DFT results

HSE06 hybrid DFT predicts that copper(I) tetracyanoborate [P-43m] has a magnetization M of 0.00 μ_B/atom.